Calculated properties

According to PBEsol on HSE06 geometries, interstitial hydrogen next to a nitrogen dopant on an oxygen site in m-HfO2 (charge -1, spin 1/2, on the O site with 3 Hf at a mean 2.08 Å, about C1 symmetry, nucleus: Hf with 7 O at 2.08 to 2.25 Å, 3.26 Å from the atom with the most spin) (remark: hardly checked against measurements for such a metal; this charge is never the stable one; the orbital term is left out, and may be large; the isotropic part lacks core polarization) has an isotropic hyperfine coupling constant of ¹⁷⁷Hf of -11.1 MHz and an axial part (A∥ − A_iso)/2 of the ¹⁷⁷Hf hyperfine tensor of 5.10 MHz.